Computed values

formula; system; functional; remark; net Rh growth per cycle (100 °C) [atoms/nm²]
thermal ALD of Rh on Rh(100) from Rh(acetylacetonate)(CO)2, followed by H2; doses: 10 Pa for 2 s then 100 Pa for 10 s, with 5 s purges, acac: acetylacetonate; a mean-field microkinetic model on rev-vdW-DF2 (worse than guessing on published processes); "this model missed its lab check; the model has no sink for the precursor's carbon, so any that stays limits growth; saturation is unsure, as dense layers rebuild the surface; no growth of Rh, with solid C favoured; that may be false, as this functional puts deposition too far uphill"; 0.093